Simulation summary

Formula, Symmetry, System, Method, Result
In3Ga2Al3N8, P3m1, -, RPBE, computed band gap 0.57 eV
Zn2GeSiN4, P21, -3% uniaxial strain along [100], HSE06@PBE, computed smallest direct gap 3.915 eV